{"compound": "wurtzite GaN", "system": "Mn–B complex (Mn_Ga–B_Ga), charge +1, spin 3/2, about C1 symmetry, nucleus: Ga with 4 N at 1.93 to 2.00 Å, 3.25 Å from the atom with the most spin", "method": "PBEsol on HSE06 geometries", "quadrupole coupling eQVzz/h of ⁶⁹Ga [MHz]": 15.7, "net spin on the atom (in its Voronoi cell) [electrons]": 0.013}